| crystal | space group | case | method | remark | substitution energy [eV] |
|---|---|---|---|---|---|
| TiGeN₂O | Cc | Al substituting for Ge, 1 out of 6 | DFT-PBEsol | - | -0.82 |
| TaW₂Mo₂ | R3̄m | Hf substituting for W, 1 out of 14 | DFT-HSE06 | doubtful | 0.43 |
| Cd₃Zn₃S₄Te₂ | P3m1 | Sb substituting for Te (site 2 of 2), 1 out of 8 | rMS-RPBEl | doubtful: it includes the strain energy of another functional's geometry | 1.43 |
| Sr₂Ni₃AuSb₄ | C222 | Si substituting for Sb (site 1 of 3), 1 out of 12 | DFT-PBEsol | - | 0.07 |
| IrAg₂Zn₅ | C2/m | Pt substituting for Ir, 1 out of 4 | SevenNet-l3i5 (machine-learned potential) | - | -0.50 |
| La₃InO₆ | Cmc2₁ | Cd substituting for In, 1 out of 4 | DFT-HSE06 | - | 2.89 |
| stannite-type Cu₂CdSnTe₄ | - | Ta substituting for Cd, 1 out of 4 | DFT-r2SCAN | doubtful | 1.92 |
| TaIr | Pmma | W substituting for Ir (site 1 of 2), 1 in 12 | PET-OMAD-S (machine-learned potential) | - | 1.84 |
| Ba₂HfMoO₆ | Fm3̄m | K substituting for Ba, 1 out of 8 | DFT-PBEsol | doubtful | 1.46 |
| RbAgHgSe2 | C2/m | Cd substituting for Ag, 1 in 6 | SevenNet-0 (machine-learned potential) | doubtful: it relaxed to a cell whose proportions differ from the given one's by over 8% | -0.72 |
| Hg₃Zn₄S₇ | I4̄m2 | Cl substituting for S (site 2 of 4), 1 out of 14 | DFT-r2SCAN | - | 0.64 |
| zincblende BP | F4̄3m | Pt substituting for B, 1 out of 27 | optB88-vdW | doubtful: it includes the strain energy of another functional's geometry | 3.26 |
| HfZr₅P₆ | C2/m | Ta substituting for Zr (site 3 of 3), 1 out of 15 | AM05 | doubtful: it includes the strain energy of another functional's geometry | 1.92 |
| MgYSc4Se8 | R3m | Cl substituting for Se (next to 1 Mg and 3 Sc), 1 in 16 | DFT-PBEsol | - | 0.16 |
| YScB₄ | P6/mmm | Zr substituting for Y, 1 out of 9 | rev-vdW-DF2 | doubtful: it includes the strain energy of another functional's geometry | -1.02 |
| LaYSbO2 | I4mm | C substituting for O, 1 in 10 | DFT-HSE06 | doubtful: it includes the strain energy of another functional's geometry | 9.36 |